Compound, Space group, Case, Method, Remark, Result
rhombohedral SrPb2Sb2, R-3m, -, r²SCAN+rVV10, -, imaginary dielectric function ε_2 (interband only) at 3 eV 26; imaginary dielectric function ε_2 (interband only) at 5 eV 3.2
orthorhombic NpNiSn, Pnma, 119Sn Mössbauer spectrum, r2SCAN, -, chemical isomer shift of tin relative to SnO2 or CaSnO3 1.69 mm/s; quadrupolar splitting for Sn 0.33 mm/s; principal EFG component V_zz at the Sn site -3.79 ×10²¹ V/m²; (V_xx − V_yy)/V_zz at the Sn site 0.61
orthorhombic Y2IrGe6, Cmce, -, r2SCAN, -, principal EFG component V_zz at the Y site -6.74 ×10²¹ V/m²; (V_xx − V_yy)/V_zz at the Y site 0.05
monoclinic Sr3Ga2S6, C2/c, -, r2SCAN, -, shortest Ga–S distance 2.23 Å; shortest Sr–S distance 2.97 Å
rhombohedral Y8Si3Te4Se, R-3m, -, r²SCAN+rVV10, -, volume 27 Å³ per atom
tetragonal TaV4W5, P4/mmm, -, r2SCAN, -, bandgap calculated with spin–orbit coupling (SOC) 0.00 eV
tetragonal Ru5GeSi4, P4/mmm, -, r2SCAN, "metallic, and in good metals electrons carry most of the heat", "Wiedemann–Franz estimate of κ_e at T = 300 K 140 W m⁻¹ K⁻¹; Pugh's ductility index (B/G) 2.46; longitudinal sound velocity 6.78 km/s; shear sound velocity 3.48 km/s; mean acoustic wave velocity 3.90 km/s; Debye temperature 499 K; κ_ph,min 1.4 W m⁻¹ K⁻¹"
monoclinic CsIr(PO4)2, C2/m, -, r2SCAN, -, m_e*[100] 1.9 m0; electron effective mass along b 4.5 m0
orthorhombic Ti3Al, Pmmn, -, r2SCAN, -, principal EFG component V_zz at the Al site 0.47 ×10²¹ V/m²; (V_xx − V_yy)/V_zz at the Al site 0.60; absolute value of eQV_zz/h at the aluminum nucleus 1.66 MHz; highest ν_NQR(Al) 0.468 MHz
orthorhombic BaCuScTe3, Cmcm, -, r²SCAN+rVV10, -, principal EFG component V_zz at the Ba site 0.81 ×10²¹ V/m²; (V_xx − V_yy)/V_zz at the Ba site 0.74; absolute value of eQV_zz/h at the barium nucleus 4.65 MHz; highest ν_NQR(Ba) 2.53 MHz; principal EFG component V_zz at the Cu site 0.33 ×10²¹ V/m²; (V_xx − V_yy)/V_zz at the Cu site 0.91
tetragonal FeIr5, P4/mmm, -, r²SCAN with spin–orbit coupling, -, orbital moment of Fe for c-axis magnetisation 0.081 Bohr magnetons; μ_orb of Fe (spins ∥ a) 0.087 Bohr magnetons
tetragonal SrMg6Ge2, P4/mmm, -, r2SCAN, -, calculated electronic band gap 0.0 eV
tetragonal MgTiIrIn, P4mm, -, r2SCAN, -, CIELAB lightness 78; redness (a*) 1; b* -2; CIELAB chroma C* 2
rhombohedral FrGdTe2, R-3m, -, r²SCAN+rVV10, -, density-of-states mass of conduction electrons 0.93 m0; CB effective density of states at 300 K 2.3e+19 per cm³; CB1–CB2 separation within the CBM spin channel 0.20 eV; hole effective mass m_p* 0.65 m0; valence band DOS mass 1.3 m0; 300 K effective density of valence-band states N_V 3.6e+19 per cm³
tetragonal Mg5RhAg, P4/mmm, -, r2SCAN, -, bulk modulus B 60 GPa
hexagonal Ti6PdSe2, P-62m, -, r2SCAN, -, volume 16 Å³ per atom